Simulation summary

[TASK] AlGaN2 [P3m1]: mean electron effective mass = 0.25 electron masses
[DFT-PBE] Cu3FeSi4 [R3], at 2.5 GPa: volume = 12.3 Å³ per atom